| compound | case | theory | remark | result |
|---|---|---|---|---|
| gas-phase formation of Y(SiH₃)Cl₂ and HCl from YCl₃ and SiH₄ by silylation | - | transition-state theory with Eckart tunneling on CCSD(T)//ωB97X-D3(BJ) | not checked against measurements; in ωB97M-V at 300 °C it's limited by the products' separation, so only an upper bound; its basis overbinds saddles with such heavy atoms, so the barrier is probably too low | common logarithm of the high-pressure limiting rate coefficient in cm³ molecule⁻¹ s⁻¹ at 100 °C -39.8; common logarithm of the high-pressure limiting rate coefficient in cm³ molecule⁻¹ s⁻¹ at 200 °C -33.0; common logarithm of the high-pressure limiting rate coefficient in cm³ molecule⁻¹ s⁻¹ at 300 °C -28.6; common logarithm of the high-pressure limiting rate coefficient in cm³ molecule⁻¹ s⁻¹ at 400 °C -25.5 |
| gas-phase ligand-exchange reaction TaF₅ + Si₂H₆ → TaHF₄ + SiH₃SiH₂F | - | transition-state theory with Eckart tunneling on r2SCAN-D4//ωB97X-D3(BJ) | not checked against measurements | common logarithm of the high-pressure limiting rate coefficient in cm³ molecule⁻¹ s⁻¹ at 100 °C -23.9; common logarithm of the high-pressure limiting rate coefficient in cm³ molecule⁻¹ s⁻¹ at 200 °C -21.9; common logarithm of the high-pressure limiting rate coefficient in cm³ molecule⁻¹ s⁻¹ at 300 °C -20.5; common logarithm of the high-pressure limiting rate coefficient in cm³ molecule⁻¹ s⁻¹ at 400 °C -19.5 |
| gas-phase reaction Rh(acac) + H₂O → RhH(acac)(OH) | acac: acetylacetonate | transition-state theory with Eckart tunneling on PW6B95-D3(BJ)//ωB97X-D3(BJ) | the same calculation in ωB97M-V missed its lab check on rates; a ground state's spin is unsure; needs a change of spin, so may be far slower; may be far slower at low pressure | decadic logarithm of the infinite-pressure rate coefficient in cm³ s⁻¹ molecule⁻¹ for the singlet route at 100 °C -14.3; decadic logarithm of the infinite-pressure rate coefficient in cm³ s⁻¹ molecule⁻¹ for the singlet route at 200 °C -14.3; decadic logarithm of the infinite-pressure rate coefficient in cm³ s⁻¹ molecule⁻¹ for the singlet route at 300 °C -14.2; decadic logarithm of the infinite-pressure rate coefficient in cm³ s⁻¹ molecule⁻¹ for the singlet route at 400 °C -14.1 |
| vapor-phase conversion of NbBr₅ to Nb(N(CH₃)₂)Br₄ by ligand exchange with SiH₃N(CH₃)₂ (byproduct SiH₃Br) | - | transition-state theory with Eckart tunneling on PW6B95-D3(BJ)//ωB97X-D3(BJ) | not checked against measurements | common logarithm of the high-pressure limiting rate coefficient in cm³ molecule⁻¹ s⁻¹ at 100 °C -19.5; common logarithm of the high-pressure limiting rate coefficient in cm³ molecule⁻¹ s⁻¹ at 200 °C -18.9; common logarithm of the high-pressure limiting rate coefficient in cm³ molecule⁻¹ s⁻¹ at 300 °C -18.4; common logarithm of the high-pressure limiting rate coefficient in cm³ molecule⁻¹ s⁻¹ at 400 °C -18.1 |
| the gas-phase reaction MoO2Cl2 + C6H5OH → MoO(OC6H5)(OH)Cl2 | second reactant: a molecular model of a phenolic hydroxyl; surface modeled: an oxidised carbon mask, or a resist | transition-state theory with Eckart tunneling on PW6B95-D3(BJ)//ωB97X-D3(BJ) | not checked against measurements | common logarithm of the high-pressure limiting rate coefficient in cm³ molecule⁻¹ s⁻¹ at 100 °C -24.9; common logarithm of the high-pressure limiting rate coefficient in cm³ molecule⁻¹ s⁻¹ at 200 °C -23.1; common logarithm of the high-pressure limiting rate coefficient in cm³ molecule⁻¹ s⁻¹ at 300 °C -21.8; common logarithm of the high-pressure limiting rate coefficient in cm³ molecule⁻¹ s⁻¹ at 400 °C -20.9 |
| the gas-phase addition MoO2I2 + BH3 → MoH(O)(BH2O)I2 | - | transition-state theory with Eckart tunneling on CCSD(T)//ωB97X-D3(BJ) | not checked against measurements; in ωB97M-V at 300 °C it's limited by collisions, so only an upper bound; one step's saddle wasn't found in DFT; overstated, as the saddle lies below the reactants; may be far slower at low pressure; its basis overbinds saddles with such heavy atoms, so the barrier is probably too low | common logarithm of the high-pressure limiting rate coefficient in cm³ molecule⁻¹ s⁻¹ at 100 °C -9.2; common logarithm of the high-pressure limiting rate coefficient in cm³ molecule⁻¹ s⁻¹ at 200 °C -9.2; common logarithm of the high-pressure limiting rate coefficient in cm³ molecule⁻¹ s⁻¹ at 300 °C -9.3; common logarithm of the high-pressure limiting rate coefficient in cm³ molecule⁻¹ s⁻¹ at 400 °C -9.5 |
| the gas-phase reaction Mo(N(CH3)2)4 + SiH3NHSiH3 → Mo(N(SiH3)2)(N(CH3)2)3 + HN(CH3)2 | second reactant: a molecular model of an imide bridge; surface modeled: silicon nitride | transition-state theory with Eckart tunneling on PBE0-D3(BJ)//ωB97X-D3(BJ) | not checked against measurements | common logarithm of the high-pressure limiting rate coefficient in cm³ molecule⁻¹ s⁻¹ at 100 °C -21.5; common logarithm of the high-pressure limiting rate coefficient in cm³ molecule⁻¹ s⁻¹ at 200 °C -20.3; common logarithm of the high-pressure limiting rate coefficient in cm³ molecule⁻¹ s⁻¹ at 300 °C -19.5; common logarithm of the high-pressure limiting rate coefficient in cm³ molecule⁻¹ s⁻¹ at 400 °C -18.9 |
| gas-phase reaction CH3CH2OH + cyclo[OSiH2OSiH2OSiH2OSiH2] → CH3CH2OSiH2OSiH2OSiH2OSiH2OH | second reactant: a molecular model of a siloxane ring of four Si; surface modeled: silica | transition-state theory with Eckart tunneling on PW6B95-D3(BJ)//ωB97X-D3(BJ) | not checked against measurements | common logarithm of the high-pressure limiting rate coefficient in cm³ molecule⁻¹ s⁻¹ at 100 °C -28.1; common logarithm of the high-pressure limiting rate coefficient in cm³ molecule⁻¹ s⁻¹ at 200 °C -25.4; common logarithm of the high-pressure limiting rate coefficient in cm³ molecule⁻¹ s⁻¹ at 300 °C -23.6; common logarithm of the high-pressure limiting rate coefficient in cm³ molecule⁻¹ s⁻¹ at 400 °C -22.3 |
| the gas-phase ligand exchange Ni(CH2CHCH2)Cp + SiH3N(CH3)2 → Ni(N(CH3)2)Cp + SiH3CH2CHCH2 | - | transition-state theory with Eckart tunneling on ωB97M-V//ωB97X-D3(BJ) | not checked against measurements; needs a change of spin, so may be far slower | log10 of the high-pressure-limit rate constant (cm³ molecule⁻¹ s⁻¹) for the triplet pathway at 100 °C -31.1; log10 of the high-pressure-limit rate constant (cm³ molecule⁻¹ s⁻¹) for the triplet pathway at 200 °C -27.8; log10 of the high-pressure-limit rate constant (cm³ molecule⁻¹ s⁻¹) for the triplet pathway at 300 °C -25.7; log10 of the high-pressure-limit rate constant (cm³ molecule⁻¹ s⁻¹) for the triplet pathway at 400 °C -24.1 |
| gas-phase reaction Hf(CH3O)(MeCp)2(CH3) + B(OH)(OSiH3)2 → Hf(OB(OSiH3)2)(MeCp)2(CH3) + CH3OH | second reactant: a molecular model of boron's hydroxyl; surface modeled: silica | transition-state theory with Eckart tunneling on PBE0-D3(BJ)//ωB97X-D3(BJ) | not checked against measurements; overstated, as the saddle lies below the reactants | common logarithm of the high-pressure limiting rate coefficient in cm³ molecule⁻¹ s⁻¹ at 100 °C -17.0; common logarithm of the high-pressure limiting rate coefficient in cm³ molecule⁻¹ s⁻¹ at 200 °C -17.1; common logarithm of the high-pressure limiting rate coefficient in cm³ molecule⁻¹ s⁻¹ at 300 °C -17.2; common logarithm of the high-pressure limiting rate coefficient in cm³ molecule⁻¹ s⁻¹ at 400 °C -17.2 |
| gas-phase formation of Cu(SiH₃) and SiH₃Cl from CuCl and Si₂H₆ by silylation | - | transition-state theory with Eckart tunneling on PBE0-D3(BJ)//ωB97X-D3(BJ) | not checked against measurements; overstated, as the saddle lies below the reactants | common logarithm of the high-pressure limiting rate coefficient in cm³ molecule⁻¹ s⁻¹ at 100 °C -9.7; common logarithm of the high-pressure limiting rate coefficient in cm³ molecule⁻¹ s⁻¹ at 200 °C -10.2; common logarithm of the high-pressure limiting rate coefficient in cm³ molecule⁻¹ s⁻¹ at 300 °C -10.6; common logarithm of the high-pressure limiting rate coefficient in cm³ molecule⁻¹ s⁻¹ at 400 °C -10.9 |
| insertion channel of the gas-phase SiH₂ + HfF₄ reaction leading to Hf(SiH₂F)F₃ | - | transition-state theory with Eckart tunneling on PBE0-D3(BJ)//ωB97X-D3(BJ) | the same calculation in ωB97M-V missed its lab check on rates; in ωB97M-V at 300 °C it's limited by collisions, so only an upper bound; overstated, as the saddle lies below the reactants; may be far slower at low pressure | common logarithm of the high-pressure limiting rate coefficient in cm³ molecule⁻¹ s⁻¹ at 100 °C -9.4; common logarithm of the high-pressure limiting rate coefficient in cm³ molecule⁻¹ s⁻¹ at 200 °C -9.3; common logarithm of the high-pressure limiting rate coefficient in cm³ molecule⁻¹ s⁻¹ at 300 °C -9.3; common logarithm of the high-pressure limiting rate coefficient in cm³ molecule⁻¹ s⁻¹ at 400 °C -9.2 |
| gas-phase ligand-exchange reaction TaI₅ + SiH₂Cl₂ → TaHI₄ + SiHCl₂I | - | transition-state theory with Eckart tunneling on r2SCAN-D4//ωB97X-D3(BJ) | not checked against measurements | common logarithm of the high-pressure limiting rate coefficient in cm³ molecule⁻¹ s⁻¹ at 100 °C -25.4; common logarithm of the high-pressure limiting rate coefficient in cm³ molecule⁻¹ s⁻¹ at 200 °C -23.4; common logarithm of the high-pressure limiting rate coefficient in cm³ molecule⁻¹ s⁻¹ at 300 °C -22.0; common logarithm of the high-pressure limiting rate coefficient in cm³ molecule⁻¹ s⁻¹ at 400 °C -21.0 |
| homogeneous gas reaction in which Pt(CH₃)₂ oxidatively adds SiH₂Cl₂ to afford Pt(SiH₂Cl)(CH₃)₂Cl | - | transition-state theory with Eckart tunneling on PBE0-D3(BJ)//ωB97X-D3(BJ) | the same calculation in ωB97M-V missed its lab check on rates; overstated, as the saddle lies below the reactants; may be far slower at low pressure | common logarithm of the high-pressure limiting rate coefficient in cm³ molecule⁻¹ s⁻¹ at 100 °C -9.6; common logarithm of the high-pressure limiting rate coefficient in cm³ molecule⁻¹ s⁻¹ at 200 °C -9.6; common logarithm of the high-pressure limiting rate coefficient in cm³ molecule⁻¹ s⁻¹ at 300 °C -9.9; common logarithm of the high-pressure limiting rate coefficient in cm³ molecule⁻¹ s⁻¹ at 400 °C -10.5 |
| the gas-phase silylation SiCl4 + SiH2Cl2 → SiHCl2SiCl3 + HCl | - | transition-state theory with Eckart tunneling on PW6B95-D3(BJ)//ωB97X-D3(BJ) | not checked against measurements | common logarithm of the high-pressure limiting rate coefficient in cm³ molecule⁻¹ s⁻¹ at 100 °C -51.1; common logarithm of the high-pressure limiting rate coefficient in cm³ molecule⁻¹ s⁻¹ at 200 °C -43.3; common logarithm of the high-pressure limiting rate coefficient in cm³ molecule⁻¹ s⁻¹ at 300 °C -38.1; common logarithm of the high-pressure limiting rate coefficient in cm³ molecule⁻¹ s⁻¹ at 400 °C -34.5 |
| gas-phase ligand-exchange reaction RuCl₄ + BH₃ → RuHCl₃ + BH₂Cl | - | transition-state theory with Eckart tunneling on CCSD(T)//ωB97X-D3(BJ) | not checked against measurements; in ωB97M-V at 300 °C it's limited by collisions, so only an upper bound; a ground state's spin is unsure; overstated, as the saddle lies below the reactants; its basis overbinds saddles with such heavy atoms, so the barrier is probably too low | common logarithm of the high-pressure limiting rate coefficient in cm³ molecule⁻¹ s⁻¹ at 100 °C -9.2; common logarithm of the high-pressure limiting rate coefficient in cm³ molecule⁻¹ s⁻¹ at 200 °C -9.2; common logarithm of the high-pressure limiting rate coefficient in cm³ molecule⁻¹ s⁻¹ at 300 °C -9.1; common logarithm of the high-pressure limiting rate coefficient in cm³ molecule⁻¹ s⁻¹ at 400 °C -9.1 |
| gas-phase reaction Ru(C2H5)Cp(CO)2 + B(OH)(OSiH3)2 → Ru(OB(OSiH3)2)Cp(CO)2 + C2H6 | second reactant: a molecular model of boron's hydroxyl; surface modeled: silica | transition-state theory with Eckart tunneling on PW6B95-D3(BJ)//ωB97X-D3(BJ) | not checked against measurements | common logarithm of the high-pressure limiting rate coefficient in cm³ molecule⁻¹ s⁻¹ at 100 °C -36.1; common logarithm of the high-pressure limiting rate coefficient in cm³ molecule⁻¹ s⁻¹ at 200 °C -31.9; common logarithm of the high-pressure limiting rate coefficient in cm³ molecule⁻¹ s⁻¹ at 300 °C -29.2; common logarithm of the high-pressure limiting rate coefficient in cm³ molecule⁻¹ s⁻¹ at 400 °C -27.2 |
| the gas-phase protolysis TiCpCl3 + HCOOH → Ti(HCOO)CpCl2 + HCl | - | transition-state theory with Eckart tunneling on r2SCAN-D4//ωB97X-D3(BJ) | the same calculation in ωB97M-V missed its lab check on rates | common logarithm of the high-pressure limiting rate coefficient in cm³ molecule⁻¹ s⁻¹ at 100 °C -18.8; common logarithm of the high-pressure limiting rate coefficient in cm³ molecule⁻¹ s⁻¹ at 200 °C -18.2; common logarithm of the high-pressure limiting rate coefficient in cm³ molecule⁻¹ s⁻¹ at 300 °C -17.7; common logarithm of the high-pressure limiting rate coefficient in cm³ molecule⁻¹ s⁻¹ at 400 °C -17.4 |
| Ni(CO)₃ + N₂O → NiO(CO)₃ + N₂ (O transfer, gas phase) | - | transition-state theory with Eckart tunneling on ωB97M-V//ωB97X-D3(BJ) | this method missed its lab check on rates; needs a change of spin, so may be far slower; a far lower saddle may exist; a path in another spin may be far faster | log10 of the high-pressure-limit rate constant (cm³ molecule⁻¹ s⁻¹) for the triplet pathway at 100 °C -40.8; log10 of the high-pressure-limit rate constant (cm³ molecule⁻¹ s⁻¹) for the triplet pathway at 200 °C -34.7; log10 of the high-pressure-limit rate constant (cm³ molecule⁻¹ s⁻¹) for the triplet pathway at 300 °C -30.7; log10 of the high-pressure-limit rate constant (cm³ molecule⁻¹ s⁻¹) for the triplet pathway at 400 °C -27.9 |
| gas-phase formation of Hf(SiH₃)Cl₃ and SiH₃Cl from HfCl₄ and Si₂H₆ by silylation | - | transition-state theory with Eckart tunneling on PBE0-D3(BJ)//ωB97X-D3(BJ) | not checked against measurements | common logarithm of the high-pressure limiting rate coefficient in cm³ molecule⁻¹ s⁻¹ at 100 °C -34.4; common logarithm of the high-pressure limiting rate coefficient in cm³ molecule⁻¹ s⁻¹ at 200 °C -30.1; common logarithm of the high-pressure limiting rate coefficient in cm³ molecule⁻¹ s⁻¹ at 300 °C -27.3; common logarithm of the high-pressure limiting rate coefficient in cm³ molecule⁻¹ s⁻¹ at 400 °C -25.3 |
| gas-phase formation of Cu(SiCl₃) and HCl from CuCl and SiHCl₃ by silylation | - | transition-state theory with Eckart tunneling on r2SCAN-D4//ωB97X-D3(BJ) | not checked against measurements | common logarithm of the high-pressure limiting rate coefficient in cm³ molecule⁻¹ s⁻¹ at 100 °C -23.0; common logarithm of the high-pressure limiting rate coefficient in cm³ molecule⁻¹ s⁻¹ at 200 °C -20.9; common logarithm of the high-pressure limiting rate coefficient in cm³ molecule⁻¹ s⁻¹ at 300 °C -19.4; common logarithm of the high-pressure limiting rate coefficient in cm³ molecule⁻¹ s⁻¹ at 400 °C -18.4 |
| gas-phase ligand-exchange reaction SiH₃N(CH₃)₂ + SiH₂Cl₂ → SiH₃Cl + SiH₂ClN(CH₃)₂ | - | transition-state theory with Eckart tunneling on ωB97M-V//ωB97X-D3(BJ) | not checked against measurements | common logarithm of the high-pressure limiting rate coefficient in cm³ molecule⁻¹ s⁻¹ at 100 °C -21.5; common logarithm of the high-pressure limiting rate coefficient in cm³ molecule⁻¹ s⁻¹ at 200 °C -20.3; common logarithm of the high-pressure limiting rate coefficient in cm³ molecule⁻¹ s⁻¹ at 300 °C -19.5; common logarithm of the high-pressure limiting rate coefficient in cm³ molecule⁻¹ s⁻¹ at 400 °C -18.9 |
| homogeneous gas reaction in which Ni(CO)₃ oxidatively adds CH₃OH to afford NiH(CH₃O)(CO)₃ | - | transition-state theory with Eckart tunneling on PBE0-D3(BJ)//ωB97X-D3(BJ) | the same calculation in ωB97M-V missed its lab check on rates; a far lower saddle may exist; may be far slower at low pressure | common logarithm of the high-pressure limiting rate coefficient in cm³ molecule⁻¹ s⁻¹ at 100 °C -38.6; common logarithm of the high-pressure limiting rate coefficient in cm³ molecule⁻¹ s⁻¹ at 200 °C -33.3; common logarithm of the high-pressure limiting rate coefficient in cm³ molecule⁻¹ s⁻¹ at 300 °C -29.8; common logarithm of the high-pressure limiting rate coefficient in cm³ molecule⁻¹ s⁻¹ at 400 °C -27.3 |
| gas-phase reaction Si(CH3)2(N(CH3)2)2 + Si(CH3)(OSiH3)3 → Si(CH3)3(N(CH3)2) + Si(OSiH3)3(N(CH3)2) | second reactant: a molecular model of a methyl; surface modeled: a low-k organosilicate | transition-state theory with Eckart tunneling on PW6B95-D3(BJ)//ωB97X-D3(BJ) | not checked against measurements | common logarithm of the high-pressure limiting rate coefficient in cm³ molecule⁻¹ s⁻¹ at 100 °C -50.1; common logarithm of the high-pressure limiting rate coefficient in cm³ molecule⁻¹ s⁻¹ at 200 °C -43.4; common logarithm of the high-pressure limiting rate coefficient in cm³ molecule⁻¹ s⁻¹ at 300 °C -39.0; common logarithm of the high-pressure limiting rate coefficient in cm³ molecule⁻¹ s⁻¹ at 400 °C -35.9 |
| the gas-phase oxidative addition Ru(C2H5)Cp(CO) + CH3OH → RuH(C2H5)(CH3O)Cp(CO) | - | transition-state theory with Eckart tunneling on r2SCAN-D4//ωB97X-D3(BJ) | the same calculation in ωB97M-V missed its lab check on rates; may be far slower at low pressure | common logarithm of the high-pressure limiting rate coefficient in cm³ molecule⁻¹ s⁻¹ at 100 °C -23.5; common logarithm of the high-pressure limiting rate coefficient in cm³ molecule⁻¹ s⁻¹ at 200 °C -21.6; common logarithm of the high-pressure limiting rate coefficient in cm³ molecule⁻¹ s⁻¹ at 300 °C -20.4; common logarithm of the high-pressure limiting rate coefficient in cm³ molecule⁻¹ s⁻¹ at 400 °C -19.5 |
| the gas-phase abstraction Hf(CH3O)4 + H → Hf(CH3O)3(HCHO) + H2 | - | transition-state theory with Eckart tunneling on r2SCAN-D4//ωB97X-D3(BJ) | not checked against measurements | common logarithm of the high-pressure limiting rate coefficient in cm³ molecule⁻¹ s⁻¹ at 100 °C -9.0; common logarithm of the high-pressure limiting rate coefficient in cm³ molecule⁻¹ s⁻¹ at 200 °C -9.0; common logarithm of the high-pressure limiting rate coefficient in cm³ molecule⁻¹ s⁻¹ at 300 °C -9.0; common logarithm of the high-pressure limiting rate coefficient in cm³ molecule⁻¹ s⁻¹ at 400 °C -9.0 |
| the gas-phase protolysis Pt(CH3)2(cod) + N2H4 → Pt(NH2NH)(CH3)(cod) + CH4 | cod: 1,5-cyclooctadiene | transition-state theory with Eckart tunneling on PBE0-D3(BJ)//ωB97X-D3(BJ) | the same calculation in ωB97M-V missed its lab check on rates | common logarithm of the high-pressure limiting rate coefficient in cm³ molecule⁻¹ s⁻¹ at 100 °C -33.6; common logarithm of the high-pressure limiting rate coefficient in cm³ molecule⁻¹ s⁻¹ at 200 °C -29.8; common logarithm of the high-pressure limiting rate coefficient in cm³ molecule⁻¹ s⁻¹ at 300 °C -27.3; common logarithm of the high-pressure limiting rate coefficient in cm³ molecule⁻¹ s⁻¹ at 400 °C -25.4 |
| the gas-phase ligand exchange ZrCl4 + SiH(CH3)3 → ZrHCl3 + SiCl(CH3)3 | - | transition-state theory with Eckart tunneling on ωB97M-V//ωB97X-D3(BJ) | not checked against measurements | common logarithm of the high-pressure limiting rate coefficient in cm³ molecule⁻¹ s⁻¹ at 100 °C -27.4; common logarithm of the high-pressure limiting rate coefficient in cm³ molecule⁻¹ s⁻¹ at 200 °C -24.7; common logarithm of the high-pressure limiting rate coefficient in cm³ molecule⁻¹ s⁻¹ at 300 °C -22.9; common logarithm of the high-pressure limiting rate coefficient in cm³ molecule⁻¹ s⁻¹ at 400 °C -21.7 |
| gas-phase protolysis WH2Cp2 + N2H4 → WH2(NH2NH)Cp + CpH | - | transition-state theory with Eckart tunneling on r2SCAN-D4//ωB97X-D3(BJ) | the same calculation in ωB97M-V missed its lab check on rates | common logarithm of the high-pressure limiting rate coefficient in cm³ molecule⁻¹ s⁻¹ at 100 °C -32.4; common logarithm of the high-pressure limiting rate coefficient in cm³ molecule⁻¹ s⁻¹ at 200 °C -28.6; common logarithm of the high-pressure limiting rate coefficient in cm³ molecule⁻¹ s⁻¹ at 300 °C -26.1; common logarithm of the high-pressure limiting rate coefficient in cm³ molecule⁻¹ s⁻¹ at 400 °C -24.3 |
| gas-phase reaction HfI4 + cyclo[OSiH2OSiH2] → Hf(OSiH2OSiH2I)I3 | second reactant: a molecular model of a siloxane ring of two Si; surface modeled: silica | transition-state theory with Eckart tunneling on PW6B95-D3(BJ)//ωB97X-D3(BJ) | not checked against measurements; overstated, as the saddle lies below the reactants | common logarithm of the high-pressure limiting rate coefficient in cm³ molecule⁻¹ s⁻¹ at 100 °C -9.6; common logarithm of the high-pressure limiting rate coefficient in cm³ molecule⁻¹ s⁻¹ at 200 °C -9.8; common logarithm of the high-pressure limiting rate coefficient in cm³ molecule⁻¹ s⁻¹ at 300 °C -10.2; common logarithm of the high-pressure limiting rate coefficient in cm³ molecule⁻¹ s⁻¹ at 400 °C -10.7 |
| gas-phase reaction Si(OCH3)3(CH2CH2CH3) + cyclo[NHSiH2NHSiH2] → Si(OCH3)2(CH2CH2CH3)(cyclo[NSiH2NHSiH2]) + CH3OH | second reactant: a molecular model of a silazane ring of two Si; surface modeled: silicon nitride | transition-state theory with Eckart tunneling on r2SCAN-D4//ωB97X-D3(BJ) | not checked against measurements; a structure keeps a stray imaginary mode | common logarithm of the high-pressure limiting rate coefficient in cm³ molecule⁻¹ s⁻¹ at 100 °C -32.0; common logarithm of the high-pressure limiting rate coefficient in cm³ molecule⁻¹ s⁻¹ at 200 °C -28.8; common logarithm of the high-pressure limiting rate coefficient in cm³ molecule⁻¹ s⁻¹ at 300 °C -26.6; common logarithm of the high-pressure limiting rate coefficient in cm³ molecule⁻¹ s⁻¹ at 400 °C -25.0 |
| gas-phase reaction Hf(N(CH3)2)3Cp + cyclo[NHSiH2NHSiH2] → Hf(cyclo[NSiH2NHSiH2])(N(CH3)2)2Cp + HN(CH3)2 | second reactant: a molecular model of a silazane ring of two Si; surface modeled: silicon nitride | transition-state theory with Eckart tunneling on ωB97M-V//ωB97X-D3(BJ) | not checked against measurements; a structure keeps a stray imaginary mode | common logarithm of the high-pressure limiting rate coefficient in cm³ molecule⁻¹ s⁻¹ at 100 °C -18.2; common logarithm of the high-pressure limiting rate coefficient in cm³ molecule⁻¹ s⁻¹ at 200 °C -17.8; common logarithm of the high-pressure limiting rate coefficient in cm³ molecule⁻¹ s⁻¹ at 300 °C -17.6; common logarithm of the high-pressure limiting rate coefficient in cm³ molecule⁻¹ s⁻¹ at 400 °C -17.4 |